DFT-r2SCAN run on Nb2Ti3Fe3Li4O16 (No. 1) finished: total magnetic moment per atom = 0.00 μB/atom
r2SCAN+rVV10 run on Zr5C3N2 (No. 166) finished: total magnetic moment per atom = 0.00 μB/atom
DFT-r2SCAN run on Zn7WGe8As12P4 (No. 1) finished: total magnetic moment per atom = 0.00 μB/atom
r2SCAN+rVV10 run on Sc-Mg-Ni compound Sc2Mg2Ni (No. 139) finished: total magnetic moment per atom = 0.00 μB/atom
DFT-r2SCAN run on Ac7Rh5 (C2/m) finished: total magnetic moment per atom = 0.00 μB/atom
DFT-r2SCAN run on strontium ruthenium oxide SrRu3O9 (No. 191) finished: total magnetic moment per atom = 0.00 μB/atom
r2SCAN+rVV10 run on KGaGeS4 (P21) finished: total magnetic moment per atom = 0.00 μB/atom
DFT-r2SCAN run on Y6Bi17WO36 (P1) (remark: the magnetic order is undecided) finished: total magnetic moment per atom = 0.02 μB/atom
r2SCAN+rVV10 run on MnSbSe4 (No. 10) finished: total magnetic moment per atom = 0.46 μB/atom
r2SCANh run on calcium magnesium selenide CaMg26Se27 (No. 225) finished: total magnetic moment per atom = 0.00 μB/atom
DFT-r2SCAN run on Co6Si2B (Imm2) finished: total magnetic moment per atom = 0.75 μB/atom
DFT-r2SCAN run on Hf-Bi compound Hf2Bi (No. 12) finished: total magnetic moment per atom = 0.00 μB/atom
DFT-r2SCAN run on vanadium carbide V5C4 (No. 12) finished: total magnetic moment per atom = 0.00 μB/atom
DFT-r2SCAN run on Ni4CuLa5Sr5O20 (No. 1) (remark: the magnetic order is undecided) finished: total magnetic moment per atom = 0.06 μB/atom
DFT-HSE06 run on gallium aluminum nitride Ga3AlN4 (No. 31) finished: total magnetic moment per atom = 0.00 μB/atom
DFT-r2SCAN run on TaSb3O7 (No. 20) finished: total magnetic moment per atom = 0.00 μB/atom
DFT-PBEsol run on Ti2SiC MAX phase finished: total magnetic moment per atom = 0.00 μB/atom
r2SCAN+rVV10 run on Rb2CuTaSe4 (Fddd) finished: total magnetic moment per atom = 0.00 μB/atom
DFT-PBEsol run on AlB2 (P6/mmm) finished: total magnetic moment per atom = 0.00 μB/atom
DFT-r2SCAN run on erbium copper sulfide Er4CuS3 (No. 221) (remark: 4f moments left out) finished: total magnetic moment per atom = 0.00 μB/atom
DFT (LDA) run on Zr15GaSi16 (C2) finished: total magnetic moment per atom = 0.00 μB/atom
r2SCAN+rVV10 run on CrSiSe3 (No. 148) finished: total magnetic moment per atom = 0.00 μB/atom
DFT-r2SCAN run on LiSCN (No. 62) finished: total magnetic moment per atom = 0.00 μB/atom
DFT-r2SCAN run on Lu-Pb compound Lu5Pb3 (No. 193) finished: total magnetic moment per atom = 0.00 μB/atom